Simulation summary

La2CoSi in R3m, (11-20) surface, 6.1 Å film
functional: r²SCAN
surface energy σ: 1.00 J/m^2

Si$_2$Te in Cmcm, orthorhombic
functional: r²SCAN+rVV10
mean atomic volume: 25.9 Å^3/atom

LiC6 in P6/mmm
functional: GGA-PBEsol
mean atomic volume: 8.4 Å^3/atom

BeZn$_3$Se$_4$ (beryllium zinc selenide) in I-42m, tetragonal, (100) surface, 13.8 Å film
functional: r²SCAN
E$_{vac}$ − E$_{CBM}$: 4.86 eV